Simulation summary

PBEsol on HSE06 bands+SOC run on 3R-MoSe2 (R3m), -1.2% biaxial strain in the (0001) plane (remark: doubtful: the differences between the cells may be largely numerical noise or rounding) finished: μp normal to the strained plane at room temperature = 104.6 cm2/V·s